At the DFT-HSE06 level, Os on Si's site in 4H-SiC (P63mc) (4H polytype, charge +1, spin 1/2, on the quasi-cubic site of Si, about Cs symmetry, nucleus: Si with 4 C at 1.87 to 1.91 Å, 3.11 Å from the atom with the most spin, mean of 4 alike) (remark: the isotropic part lacks core polarization) shows a ²⁹Si principal hyperfine coupling constant (smallest in magnitude) of -24.4 MHz, an intermediate-magnitude principal value of the ²⁹Si hyperfine tensor of -24.6 MHz and a silicon-29 hyperfine interaction along the principal axis of strongest coupling of -36.2 MHz. According to DFT-HSE06, a nearest-neighbor Hf_Si–Ge_Si pair in β-trisilicon tetranitride (P63/m) (charge -1, spin 1/2, about C1 symmetry, nucleus: Si with 4 N at 1.72 to 1.74 Å, 4.61 Å from the atom with the most spin) (remark: this charge is never the stable one; the isotropic part lacks core polarization) has a ²⁹Si principal hyperfine coupling constant (smallest in magnitude) of -62.0 MHz, an intermediate-magnitude principal value of the ²⁹Si hyperfine tensor of -62.3 MHz and a silicon-29 hyperfine interaction along the principal axis of strongest coupling of -73.5 MHz. At the DFT-HSE06 level, Au on Si's site next to Sn on Si's site in diamond cubic Si (Fd-3m) (charge 0, spin 1/2, about Cs symmetry, nucleus: Si with 4 Si at 2.32 to 2.36 Å, 4.7 Å from the atom with the most spin, mean of 2 alike) (remark: the isotropic part lacks core polarization) shows a ²⁹Si principal hyperfine coupling constant (smallest in magnitude) of -11.1 MHz, an intermediate-magnitude principal value of the ²⁹Si hyperfine tensor of -11.2 MHz and a silicon-29 hyperfine interaction along the principal axis of strongest coupling of -19.6 MHz. According to DFT-HSE06, the Co_Si defect in sinoite (disilicon dinitride oxide) (charge -1, spin 2, about C1 symmetry, nucleus: Si with 1 O at 1.63 Å and 3 N at 1.68 to 1.74 Å, 2.96 Å from the atom with the most spin) (remark: the isotropic part lacks core polarization) has a ²⁹Si principal hyperfine coupling constant (smallest in magnitude) of -0.43 MHz, an intermediate-magnitude principal value of the ²⁹Si hyperfine tensor of -0.98 MHz and a silicon-29 hyperfine interaction along the principal axis of strongest coupling of -2.02 MHz. At the DFT-HSE06 level, the W_i defect in zinc-blende SiGe (F-43m) (an ordered alloy, charge +1, spin 1/2, about C3v symmetry, nucleus: Si with 4 Ge at 2.40 to 2.43 Å and 1 W at 2.52 Å, 2.52 Å from the atom with the most spin) (remark: sensitive to the k-mesh; rough, as it's sensitive to the k-mesh; the isotropic part lacks core polarization) shows a ²⁹Si principal hyperfine coupling constant (smallest in magnitude) of 50.5 MHz, an intermediate-magnitude principal value of the ²⁹Si hyperfine tensor of 50.5 MHz and a silicon-29 hyperfine interaction along the principal axis of strongest coupling of 50.5 MHz. According to DFT-HSE06, C on N's site next to Si on B's site in h-BN (P63/mmc) (at the measured lattice, charge +1, spin 1/2, about Cs symmetry, nucleus: Si with 3 N at 1.67 to 1.94 Å and 1 C at 1.74 Å, part of the defect, 1.74 Å from the atom with the most spin) (remark: the isotropic part lacks core polarization) has a ²⁹Si principal hyperfine coupling constant (smallest in magnitude) of 29.5 MHz, an intermediate-magnitude principal value of the ²⁹Si hyperfine tensor of 40.7 MHz and a silicon-29 hyperfine interaction along the principal axis of strongest coupling of 43.9 MHz.